Q: What does r2SCAN+rVV10 give for the etch step (*O)3Si(CH3) + HF(g) → (*O)2SiF(CH3) + *OH (HF breaking the Si-O back bond) on α-cristobalite SiO2(101) at a single-silanol coverage of 4.9 groups/nm² (periodic slab with a lateral area of 1.63 nm²)?
A: The dipole change Δμ per cell along the outward surface normal (adsorbed-product state minus starting surface) is 0.03 e Å.

Q: What does r2SCAN+rVV10 give for the etch step (*Ge)(*Si)(*SiCl)SiCl + HCl(g) → (*Si)(*SiCl)SiCl2 + *GeH (HCl breaking the Si-Ge back bond; Ge in place of one of the site's Si neighbours) on Cl-terminated Si(100)-(2×1) (one Cl per dimer atom) (periodic slab with a lateral area of 1.18 nm²)?
A: The transition-state shift in the cell's outward dipole moment, referenced to the surface before the step is -0.05 e Å, the Hirshfeld charge on the reacting Ge atom at the transition state is 0.05 e, the Hirshfeld charge on the reacting Si atom at the transition state is 0.15 e, the Hirshfeld charge on the reacting Cl atom at the transition state is -0.15 e, the Hirshfeld charge on the reacting H atom at the transition state is -0.04 e and the dipole change Δμ per cell along the outward surface normal (adsorbed-product state minus starting surface) is -0.02 e Å.

Q: What does r2SCAN+rVV10 give for the etch step (*Ge)(*GeF)(*Si)SiF + F2(g) → (*Ge)(*GeF)SiF2 + *SiF (F2 breaking the Si-Si back bond) on Si0.5Ge0.5(100)-2×1 with one F saturating the dangling bond of each dimer atom (reacting Si initially bonded to F (1.59 Å), Si (2.35 Å), Ge (2.39 Å) and Ge (2.47 Å), breaking the 2.35 Å bond, cell area 1.22 nm²) (remark: one random arrangement of the alloy)?
A: The change in outward dipole moment per cell after the reaction step and removal of any gaseous product, relative to the surface before the step is -0.02 e Å.

Q: What does r2SCAN+rVV10 give for the etch step (*N)3Si(NH2) + HF(g) → (*N)2SiF(NH2) + *NH (HF breaking the Si-N back bond, with a neighbouring group of the surface as the proton's relay) on amorphous Si3N4 with 4.3 NH2 and 4.3 NH per nm² (at the Si that starts bonded to N at 1.72, N at 1.75, N at 1.77 and N at 1.77 Å, whose 1.77 Å bond breaks, 1.16 nm² cell) (remark: its edge-sharing tetrahedra may be unusually reactive; one patch of a glass that a learned potential made; one site of one small amorphous model; the surface is metastable, as it has a lower form)?
A: The dipole change Δμ per cell along the outward surface normal (adsorbed-product state minus starting surface) is -0.14 e Å.